Computed values

compound & space group & theory & remark & result & experiment \\
\hline
Ba2YCu3O7 & Pmmm & r2SCAN meta-GGA & in its own antiferromagnetic order & magnetic moment 0.00 μB per atom & - \\
hexagonal MgB$_{2}$ & - & r²SCAN+D3 & - & longitudinal sound speed 11.1 km/s; transverse sound velocity 7.01 km/s; θ$_{D}$ 1061 K & Debye temperature 750 K (AlB2 type, calorimetric, specific heat) \\